DFT results

transition-state theory on HSE06-D3(BJ)//r2SCAN+rVV10 run on hydroxylated m-ZrO2(-111), bridging OH coverage 4.5 nm⁻², reaction O-H* + Ru(chd)(CO)3 → O-Ru(CO)3(chd·H)* (Ru(chd)(CO)3 = tricarbonyl(1,3-cyclohexadiene)ruthenium), 1.33 nm² cell, gas at 10 Pa (remark: r2SCAN+rVV10 missed its lab check on sticking probabilities; a lower path may exist; the product can fall back, so it assumes a further step that takes 1 s; with estimated vibrations) finished: common logarithm of the net per-site reaction rate in s⁻¹ at 150 °C, competition from other reactions ignored = -17.7, common logarithm of the net per-site reaction rate in s⁻¹ at 250 °C, competition from other reactions ignored = -14.9, common logarithm of the net per-site reaction rate in s⁻¹ at 350 °C, competition from other reactions ignored = -13.5, common logarithm of the net per-site reaction rate in s⁻¹ at 450 °C, competition from other reactions ignored = -13.7
HSE run on O-site H (H_O) in a low-density amorphous InGaZnO4 model (5.53 g/cm³), mean over 3 sites with 2 In + 1 Ga around the site, Fermi level at the conduction band minimum, against ½O2 and ½H2 (remark: a learned potential made the glass; not checked against measurements) finished: E^f (q = +1) = 2.82 eV
ωB97M-V//r2SCAN+rVV10 run on adsorption system of CF3I on hydroxylated Al2O3(0001) (α phase), 15.3 bridging OH nm^-2, coverage 0.73 per nm², intact (remark: not checked against measurements) finished: adsorbate binding energy Eb (more negative = stronger binding) = -0.54 eV
ωB97M-V//PBE0-D3(BJ) run on the gas-phase reaction Bi(OMe)3 → BiH(OMe)2 + HCHO (remark: not checked against measurements) finished: ΔH_rxn at 298 K = 126.5 kJ/mol, ΔGr at 298 K and 1 bar = 78 kJ/mol, ΔGr at 500 K and 1 bar = 45 kJ/mol, ΔGr at 700 K and 1 bar = 13 kJ/mol
r2SCAN+rVV10 run on amorphous SiC:H dielectric whose H atomic fraction is 42% (represented by Si40C44H60), reaction Si-H + HF → Si-F + H2 of one molecule with one Si-H bond, at one 1.5 Å bond picked for a low product, with the attacked Si bonded to 1 H and 3 C, and the leaving H to 1 Si (remark: the glass is a bond-switching model) finished: calculated Eg (Γ point, unreacted cell without the molecule) = 2.92 eV, calculated cell bandgap at the Γ point with the molecule adjacent, prior to reaction = 2.92 eV, calculated Γ-point band gap of the cell at the transition state = 2.96 eV, calculated Γ-point band gap of the product supercell = 2.94 eV
B2GP-PLYP-D3(BJ)//ωB97X-D3(BJ) run on gas-phase dissociative ionization e⁻ + Hf(OtBu)3 → Hf(OtBu)2⁺ + OtBu + 2 e⁻ (remark: not checked against measurements) finished: 0 K thermochemical threshold energy = 10.91 eV
LAK ΔSCF on r2SCAN geometries run on orthorhombic Hf0.5Zr0.5O2 capacitor with TiN(111) electrodes and an excess of 5.6 oxygen atoms per nm², N atom (bonded to 5 Ti at 2.00 to 2.15 Å; 2.1 Å from the defect's centre; 1.1 Å into the electrode from the electrode's outer plane that the polarization points towards) (the lower in binding energy of 2 such) at a Ti vacancy (in the electrode's outer plane that the polarization points towards) in a stack (remark: atoms' shifts narrowly missed their lab check; one small model of the interface; the oxide has a head-to-head domain wall) finished: N 1s core-level binding energy referenced to EF and calibrated against one experimental peak = 396.84 eV, N 1s core-electron binding energy (CEBE) minus its mean inside the electrode without the defect = -0.05 eV
PBEsol on r2SCAN geometries run on NbN (P-6m2), Co in solid solution, rich limits set by the pure elements or spontaneous vacancies, ignoring other compounds (remark: the same calculation in r2SCAN missed its lab check) finished: equilibrium activation energy Q for diffusion via Nb vacancies in the Nb-rich limit, measured from its lowest-energy site = 5.82 eV, activation energy for Nb-vacancy-mediated diffusion at equilibrium under N-rich conditions, referenced to the most stable site = 3.16 eV
HSE06 on r2SCAN geometries run on amorphous In-Ga oxide (In:Ga = 1:5), O atom (bonded to 3 Ga; 2.53 Å from the defect) at an O vacancy holding two H (charge 0; as two H on metals; the missing O was bonded to 3 Ga; nearest metals Ga at 2.0 Å, Ga at 2.0 Å, Ga at 2.5 Å, Ga at 3.2 Å and Ga at 3.6 Å) (remark: such values missed their lab check; a learned potential made the glass) finished: C_Q(¹⁷O) = 5.55 MHz
RPBE//rev-vdW-DF2 run on Hf(NH3)Br4* → Hf(NH3)Br3* + Br* on Hf/N-terminated HfN(100) (remark: the program warned about an electronic state) finished: ETS − EIS, with the adsorbed reactant as initial state = 0.73 eV
harmonic transition-state theory on rev-vdW-DF2 run on elementary step CH3CH* + O* → CH3C* + OH* on Ru(0001) (remark: this method missed its lab check on barriers) finished: log10 of the forward rate coefficient in s⁻¹ per surface site at 200 °C, for unit coverages of the reactants = -2.6, log10 of the forward rate coefficient in s⁻¹ per surface site at 300 °C, for unit coverages of the reactants = 0.3, log10 of the forward rate coefficient in s⁻¹ per surface site at 400 °C, for unit coverages of the reactants = 2.3, log₁₀(k_−1/s⁻¹), reverse step, per site with θ = 1 for each reacting adsorbate, T = 300 °C = -0.3
LAK on r2SCAN geometries run on a-In-Ga-O (cation ratio In:Ga = 1:1), In atom (neighbours O at 2.08, 2.08, 2.10, 2.10 and 2.19 Å; nearest metal Ga at 2.93 Å; 4.74 Å from the defect) at an O vacancy (charge +1; the missing O was bonded to 1 In and 2 Ga; nearest metals Ga at 1.7 Å, In at 1.9 Å, Ga at 2.6 Å, Ga at 3.3 Å and In at 3.4 Å) (remark: a learned potential made the glass; this form is never the stable one in HSE06) finished: Ns↑ − Ns↓ in the atom's PAW sphere = 0.001 electrons, l = 1 projected spin population in the atom's PAW augmentation sphere = 0.002 electrons, nd↑ − nd↓ in the atom's PAW sphere = 0.001 electrons
CCSD(T)//ωB97X-D3(BJ) run on the gas-phase dissociation ZrCpMe2 → ZrMe2 + Cp (remark: not checked against measurements; a ground state's spin is unsure) finished: bond dissociation energy at 0 K = 4.75 eV
r²SCAN run on beta-Ga2O3 (C2/m), Zr on Ga's site, octahedral Ga site, charge +1 finished: distance from Zr to each of its 5th through 6th closest O neighbors = 2.19 Å, Zr–O stretching force constant for the 5th to 6th nearest O atoms = 3.5 eV/Å²
harmonic transition-state theory on optB88-vdW//rev-vdW-DF2 run on dissociation step Al(CH3CH(CH2)CH3)3Cl(ad) → Al(CH3CH(CH2)CH3)3(ad) + Cl(ad) on the Al/Ir-terminated IrAl(110) slab (remark: the same calculation in rev-vdW-DF2 missed its lab check on barriers; the barrier may be far too high, as the path may not begin at the reactant's lowest pose; only an estimate, as no saddle converged) finished: log₁₀(k_−1/s⁻¹), reverse step, per site with θ = 1 for each reacting adsorbate, T = 300 °C = 4.1
HSE06 on r2SCAN geometries run on amorphous oxide with a metal composition of In:Ga:Zn = 1:4:1, H on metal at interstitial H (charge -1) (remark: such values missed their lab check, which had only other elements; a learned potential made the glass; some sites include a lasting rearrangement of the glass; most sites probably have a lower form) finished: avg. absolute ²H QCC (C_Q, 8 sites) = 0.079 MHz, ²H nuclear quadrupole coupling constant C_Q (absolute value, minimum over 8 sites) = 0.049 MHz, unsigned quadrupolar coupling C_Q of the ²H nucleus, greatest value among 8 sites = 0.105 MHz, 1σ scatter of absolute ²H C_Q values over 8 sites = 0.018 MHz
HSE run on SiO2/Si(001) system with nitrogen incorporation, Si atom (bonded to 4 Si at 2.32 to 2.35 Å; 1.9 Å into the Si from the interface) in a stack (remark: one small model of the interface) finished: q_IAO(Si) in the ground state = -0.10 e
r2SCAN+rVV10 run on atomic Cl adsorbed on α-cristobalite SiO2(101) with 4.9 F per nm², coverage 0.61 per nm² finished: Bader net charge on the adsorbed molecule or its fragments = -0.03 e, vacuum level shift upon adsorption = 0.02 eV, absolute value of the Hirshfeld magnetic moment on the adsorbate = 0.92 Bohr magnetons
transition-state theory on rev-vdW-DF2//r2SCAN+rVV10 run on bare W(110), reaction Et2S → C2H5S* + C2H5* (Et2S = diethyl sulfide), 1.13 nm² cell, gas at 10 Pa (remark: this method missed its lab check on sticking probabilities; with estimated vibrations) finished: common logarithm of the net per-site reaction rate in s⁻¹ at 150 °C, competition from other reactions ignored = 3.9, common logarithm of the net per-site reaction rate in s⁻¹ at 250 °C, competition from other reactions ignored = 4.4, common logarithm of the net per-site reaction rate in s⁻¹ at 350 °C, competition from other reactions ignored = 4.3, common logarithm of the net per-site reaction rate in s⁻¹ at 450 °C, competition from other reactions ignored = 4.3
r2SCAN-D4//ωB97X-D3(BJ) run on the gas-phase dissociative electron attachment e⁻ + NiPr → (CH3)2CN⁻ + H, parent molecule: isopropylnitrene (remark: not checked against measurements) finished: 0 K thermochemical threshold energy = 0.81 eV
r2SCAN-D4//ωB97X-D3(BJ) run on reactant complex (RC) for the ligand-exchange reaction GaF3 + Si2H6 → GaHF2 + SiH3SiH2F in the gas phase, singlet (remark: not checked against measurements) finished: ΔH_298 with respect to the isolated reactants = -45.0 kJ/mol
DFT-LDA run on single layer of In2S3 adopting an α-In2Se3-type lattice, at -2% biaxial strain, in a form with sixfold metals and the middle anion moved along a lattice vector, on the polar form's lattice (remark: not checked against measurements) finished: E − E_polar = -105.86 meV per 5-atom cell
r²SCAN run on GaAs (F-43m), in shear on (001) along [100], other stresses relaxed finished: length of the most stretched Ga–As bond at 33.2% shear strain = 2.605 Å, length of the most stretched Ga–As bond at 35% shear strain = 2.593 Å
ωB97X-D3(BJ) run on gas-phase oxidative-addition pathway from Ni(CO)3 + H2 to NiH2(CO)3 (remark: a species has a lower, rearranged form; the path may end in a higher isomer of the product) finished: distance between the formerly bonded H atoms in the product = 2.97 Å, Mayer bond order between the formerly bonded H atoms in the product = 0.13, d(Ni–H) of the new bond in the product = 1.49 Å, BO_Mayer(Ni–H) of the new bond in the product = 0.68, Hirshfeld (stockholder) charge of nickel in the product = -0.05 e
HSE06 on r2SCAN geometries run on amorphous In-Ga-Zn oxide (In:Ga:Zn = 2:2:1), O atom (bonded to 2 In and 2 Ga; to 1 In and 2 Ga without the defect; 3.65 Å from the defect) at interstitial H (charge -1; as H on metal; nearest metals Zn at 1.7 Å, Ga at 1.7 Å, Ga at 3.1 Å, Ga at 3.4 Å and Zn at 3.5 Å) (remark: such values missed their lab check; a learned potential made the glass; usually not the lowest form at this charge) finished: C_Q(¹⁷O) = -1.71 MHz
rev-vdW-DF2 run on SiF4(s), molecular crystal, space group I-43m, 1 formula unit per primitive cell, hypothetical packing copied from the Ge analogue (remark: this method missed its lab check on differences between like compounds; probably too high, as the crystal has no thermal expansion or disorder) finished: sublimation entropy ΔS_sub at 298 K and 1 bar = 138 J/(mol K)
r2SCAN+rVV10 run on unsupported (001) nanosheet comprising 2 cationic layers of orthorhombic Pca21-HfO2, polar axis c, in-plane lattice relaxed, with areas as cut, bare, faces named by its polarization as cut (remark: not checked against measurements; the film left that phase as it relaxed, and what it became depends on the search) finished: layer-resolved ECoN, cation layer 1 from the positive (P+) polar surface = 4.9, layer-resolved ECoN, cation layer 2 from the positive (P+) polar surface = 4.9
PBE0-D3(BJ) run on gaseous SiH3(OCH2CF3) finished: dipole moment = 1.80 D, highest occupied molecular orbital eigenvalue, ε_HOMO = -8.76 eV, calculated HOMO–LUMO gap = 8.45 eV, ZPE correction to the electronic energy = 192.1 kJ/mol, entropy at 298 K and standard pressure = 374 J/(mol K), harmonic IR peak position of the most intense band = 1192 1/cm
PBE0-D3(BJ) run on gas-phase reaction Ru(CO)4(N2) → Ru(CO)3(N2) + CO (remark: this method missed its lab check) finished: bond dissociation enthalpy (BDE) at 298 K = 122.4 kJ/mol, entropy of reaction, ΔS_rxn (T = 298 K, P = 1 bar) = 161 J/(mol K)
r2SCAN+rVV10 run on unsupported (111) nanosheet comprising 5 cationic layers of orthorhombic Pca21-Hf0.5Zr0.5O2, polar axis c, Hf and Zr in alternate planes, with 1 HCl taken up on each face per 45 Å² cell (remark: not checked against measurements) finished: average Bader charge per cation in cation layer 1 from the P+ surface = 2.65 e, average Bader charge per cation in cation layer 2 from the P+ surface = 2.67 e, average Bader charge per cation in cation layer 3 from the P+ surface = 2.67 e, average Bader charge per cation in cation layer 4 from the P+ surface = 2.67 e, average Bader charge per cation in cation layer 5 from the P+ surface = 2.65 e
ωB97M-V/C-PCM//B3LYP-D4 run on aqueous reaction in which HF breaks the Sn-O bond of the Sn(CH3)(OH)2-OSn(OH)2CH3 cluster (a model for a tin-oxo metal oxide resist), 3 further explicit waters, etchant at 1 mol/L, a path on which the metal first binds the new group (remark: this method missed its lab check; the change with temperature is unreliable; the metal has fewer neighbors than in many solids, so may react far more easily than its film; the metal may hold too few waters; ωB97M-V's barriers on metals are below measured ones; forms with a further bridge, which can be much lower, were left out) finished: log10 k (Eyring, per bond, k in s⁻¹, 80 °C, 1 M etchant) = 3.5
r²SCAN run on a regular C-C bond with added F near the interface of SiO2 on the polar faces of 4H-SiC (model 4), 1.1 Å into the 4H-SiC from interface 1, the Si face, (0001), of 4H-SiC against SiO2 (remark: one site in one model; the passivant doesn't stay bonded at the defect; the defect moves or rebonds away from this site; the same calculation in HSE06 missed its lab check) finished: defect level (+1/-1) above EV of 4H-SiC = 0.76 eV